DFT results

crystal  space group  method  remark  ΔE_mix vs. P42/mnm GeO₂ and P42/mnm TiO₂ [meV/atom]
Ti₃GeO₈  Immm  MACE-MPA-0 (machine-learned potential)  doubtful: the cell and its end members may not have kept one structure  7.528